First-principles data

We ran PET-MAD-S 1.6 (machine-learned potential) on LiAsSe2 (space group C2/m, monoclinic) and found that its formation energy from the elements is -0.6 eV per atom.